First-principles data

formula; space group; system; theory; remark; result
Ba2SbI; P4/mmm; biaxially strained by +0.8% in the (001) plane; DFT (PBE); -; "unit-cell parameter a 5.114 angstrom; length of lattice vector c 7.007 angstrom; mass density 4.741 g/cm^3; average nearest-neighbor distance 3.504 angstrom; distance from barium to the closest atom in its first coordination shell 3.504 angstrom; longest center-to-vertex distance in the Ba coordination polyhedron 3.616 angstrom"
NiCu; Cmmm; -; DFT (PBE); doubtful; D(E) averaged from about 0.2 eV below to about 0.2 eV above E_F 0.923 states/eV per atom